formula; symmetry; theory; bulk modulus K [GPa]
SrCaZr2N2S2F2; Pmm2; DFT-r2SCAN; 94
F4 Fe3 Ga1 O4; P1, No. 1; r2SCAN+U; 151
Al1 B4 Co1; Pbam, No. 55; DFT-r2SCAN; 209
CuScZrS4; Imma; DFT-r2SCAN; 85
B2 C5 Li1 N1; Imm2, No. 44; DFT-r2SCAN; 132
Co7H; R-3m; DFT-PBEsol; 244
Se2 Te1; C2, No. 5; r2SCAN+rVV10; 22
Bi1 Ga1 Mg1; P3m1, No. 156; r2SCAN+rVV10; 45
Fe1 Nd1 Si1; P4/nmm, No. 129; DFT-r2SCAN; 78
metaboric acid; P32, No. 145; r2SCAN+rVV10; 131
Mg1 Na1 O6 Sc1 Te1; P21, No. 4; DFT-r2SCAN; 140
Ba1 Cd1 Cl1 Sb1; P4/nmm, No. 129; DFT-r2SCAN; 34
RbW4O12; Im-3m; DFT-r2SCAN; 247
AgAlTe2; I-42d; r2SCAN+rVV10; 50
Co1 Pd5 Si2; P21/m, No. 11; DFT-r2SCAN; 164
Ca2CoAlO5; P21/c; r2SCAN+U; 140
N4 Ti1 V3; P63/mmc, No. 194; DFT-r2SCAN; 330
Be4 Cu1 Li1; F-43m, No. 216; DFT-r2SCAN; 105
B1 Ni1 O4 Si1; I-4, No. 82; r2SCAN+U; 136
Cs2 F6 Rb1 Sc1; Fm-3m, No. 225; DFT-r2SCAN; 36
LaPrAl2O6; R32; DFT-r2SCAN; 204
Al3 Mn1 N4; Cm, No. 8; DFT-r2SCAN; 197
K2NiF4-type SRO214; -; DFT-r2SCAN; 147
As1 Cd3 I3; R3m, No. 160; DFT-r2SCAN; 18